compound	space group	system	functional	remark	E$_{form}$ [eV atom⁻¹]
rutile TaO2	P42/mnm	-	r2SCAN meta-GGA	-	-2.81
TiCaSiGeO$_7$	P1	-	HSE06 hybrid DFT	-	-2.80
Co$_3$Rh$_3$Mo$_2$	Amm2	-	PET-OMat-S (machine-learned potential)	-	-0.13
CsNa2P	Pmmn	-	r2SCAN+D3(BJ)	doubtful: it includes the strain energy of another functional's geometry	-0.43
BiAu$_5$	P2/m	-	HSE06 hybrid DFT	doubtful: it relaxed to a cell whose proportions differ from the given one's by over 8%	0.06
InGa3As2Sb2	Pmm2	-	r2SCAN meta-GGA	-	-0.29
In$_2$NaBr$_3$	C2/c	C2 ordered phase, 56% dissimilar pairs	SevenNet-l3i5 (machine-learned potential)	-	-1.04
NbTa$_3$Cs$_4$O$_{12}$	Im$\bar{3}$m	-	DFT (PBEsol)	-	-2.48
TaSn2Se6	C2/m	-	DFT (PBEsol)	doubtful: it includes the strain energy of another functional's geometry	-0.42
PdZr$_3$Hf$_3$Sb$_2$	P$\bar{6}$2m	-	HSE06 hybrid DFT	doubtful: it includes the strain energy of another functional's geometry	-0.72
chalcopyrite magnesium germanium arsenide	-	-	PET-OMat-S (machine-learned potential)	-	-0.26
TaW$_2$ZrSi$_4$	C2/m	-	vdW-DF-cx	doubtful: it includes the strain energy of another functional's geometry	-0.11
Cu$_3$Pd$_5$	P4/mmm	-	GAM	-	-0.11
NbHfF$_6$	Fm$\bar{3}$m	-	r2SCAN meta-GGA	doubtful: a missing or small moment may come from starting with too little spin, or none	-3.22
GaCo$_2$AgTe$_4$	I$\bar{4}$2m	-	SevenNet-0 (machine-learned potential)	not the ground state	-0.10
TaV$_5$	P$\bar{6}$2m	-	PET-OMAD-S (machine-learned potential)	-	0.29